Simulation summary

formula; symmetry; case; functional; remark; ⁴⁷Ti QCC [MHz]
rutile (O2Ti); -; substitutional vanadium impurity at the Ti site, charge -1, spin 1, about D2h symmetry, nucleus: Ti with 6 O at 1.93 to 2.00 Å, 3.57 Å from the atom with the most spin, mean of 4 alike; r2SCAN on HSE06 geometries; not checked against measurements; -19.3
monoclinic HfO2; P21/c; C on O's site next to Ti on Hf's site, charge -1, spin 1/2, on the O site with 4 Hf at a mean 2.20 Å, about C1 symmetry, nucleus: Ti with 6 O at 1.93 to 2.36 Å and 1 C at 1.98 Å, part of the defect, 1.98 Å from the atom with the most spin; PBEsol on HSE06 geometries; "not checked against measurements; this charge is never the stable one"; -54.8